Computed values

PaCoP (P-3m1, trigonal) was studied in r²SCAN, where its reflectivity at 450 nm equals 50 %, its reflectivity at 550 nm equals 52 %, its reflectivity at 633 nm equals 53 % and its reflectivity at 650 nm equals 54 %.
TaPt5Zn4 (P4/mmm) was studied in r²SCAN, where its theoretical bandgap energy equals 0.00 eV.
Sc8Co2Ru (C2/m, monoclinic) was studied in r²SCAN, where its shear modulus G equals 27.1 GPa, its Young's modulus of elasticity equals 73.5 GPa, its Poisson's ratio ν equals 0.36, its density equals 4.50 g/cm3, its incompressibility K equals 85.5 GPa and its elastic anisotropy index Aᵁ equals 0.20.
Within r²SCAN, HfTi2NiCu2Al3 (Amm2, orthorhombic) is found to have a N(EF) including spin-orbit coupling of 0.42 per eV per atom and a spin-orbit-corrected cohesive energy E_coh of 4.73 eV per atom.
Within r²SCAN, Cu2C3S3 (P-1, triclinic) is found to have a K0 of 62 GPa.
Within r²SCAN, FeRuIrGa (F-43m, cubic) is found to have a K0 of 249 GPa.
Nb12Ga3Sn (Pmmm, orthorhombic) was studied in r²SCAN, where its Bader volume averaged over Nb sites equals 17.2 Å3, its Bader volume averaged over Ga sites equals 17.7 Å3 and its Bader volume averaged over Sn sites equals 22.1 Å3.
Within r2SCAN+rVV10, Pd2PtBi6 (P-31m, trigonal) is found to have a hyperbolic bandwidth of 0.00 eV and a ⟨ε2^inter⟩ (800–2500 nm) of 60.
Within r²SCAN, CaRu2AsP (I4mm, tetragonal) is found to have a reflectivity at 450 nm of 43 %, a reflectivity at 550 nm of 47 %, a reflectivity at 633 nm of 45 % and a reflectivity at 650 nm of 44 %.
Within r2SCAN+U, FeTi3V2(PO4)6 (R3) is found to have an electron eff. mass (ab plane) of 40 m0 and an electron effective mass me* along the c direction of 10 m0.
CaAu2Ga5 (Immm) was studied in r²SCAN, where its g(EF) equals 0.33 per eV per atom.
MoAl4 (Cm, monoclinic) was studied in r²SCAN, where its g(EF) equals 0.37 per eV per atom.
Within r²SCAN, PdPt6In (P4/mmm, tetragonal) is found to have a volume per atom of 15.7 A^3/atom.
Within r²SCAN, UIr2Si2 (I4/mmm, tetragonal) is found to have a worst-axis resistivity scaling figure of merit ρ0 × λ of 63.4 ×10⁻¹⁶ Ω m².
Within r²SCAN, hcp Ir is found to have an unscreened free-electron (Drude) plasma energy of 9.51 eV, a localised surface plasmon Q factor (−ε1/ε2) for 633 nm light of 0.24, a solar energy absorption of an opaque layer of 25 %, a daylight transmittance of a 10 nm film of 11 % and a ⟨ε2^inter⟩ (800–2500 nm) of 41.
Within r²SCAN, DyPt2Si2 (I4/mmm, tetragonal) is found to have an unscreened free-electron (Drude) plasma energy of 5.25 eV, a minimum unscreened plasma energy over polarizations of 4.82 eV, a position of the lowest plasmon resonance of 15.77 eV, a localised surface plasmon Q factor (−ε1/ε2) for 633 nm light of 0.26, a solar energy absorption of an opaque layer of 41 % and a daylight transmittance of a 10 nm film of 35 %.
Tl8HfMo6O24 (C2/m, monoclinic) was studied in r²SCAN, where its per-atom electron population of the occupied Tl(6s) states equals 1.8, its mean energy of the filled thallium 6s states measured from the valence band edge equals -2.44 eV, its per-atom electron population of the occupied Tl(6p) states equals 0.5, its mean energy of the filled thallium 6p states measured from the valence band edge equals -3.10 eV, its per-atom electron population of the occupied Hf(5d) states equals 1.6 and its mean energy of the filled hafnium 5d states measured from the valence band edge equals -3.84 eV.
Within r²SCAN, TiPdSb (Pnma, orthorhombic) is found to have an enthalpy of formation of -0.57 eV per atom.
Within HSE06, Ba2LuRhO6 (Fm-3m, cubic) is found to have a theoretical smallest valence-to-conduction band separation at the same k-point of 1.31 eV.
Tm2O3 (C2/m, monoclinic) was studied in r²SCAN, where its splitting of the top two valence bands equals 0.01 eV.
Within r²SCAN, Ag8Te2S (C2/m, monoclinic) is found to have an interband ε2 at 3 eV of 9.2 and an interband ε2 at 5 eV of 6.6.
Within r²SCAN, AgCuP2O6 (C2/c) is found to have a nearest-neighbour bond length d(P–O) of 1.49 Å, a nearest-neighbour bond length d(Cu–O) of 1.88 Å and a nearest-neighbour bond length d(Ag–O) of 2.30 Å.
Within r²SCAN, Mg8Bi (I4/mmm) is found to have a reflectivity at 450 nm of 82 %, a reflectivity at 550 nm of 81 %, a reflectivity at 633 nm of 82 % and a reflectivity at 650 nm of 83 %.
Na2RaSn (Pmmn, orthorhombic) was studied in r²SCAN, where its per-atom electron population of the occupied Sn(5s) states equals 1.7, its centroid of the occupied Sn 5s PDOS (EF = 0) equals -6.38 eV, its per-atom electron population of the occupied Sn(5p) states equals 4.2 and its centroid of the occupied Sn 5p PDOS (EF = 0) equals -0.94 eV.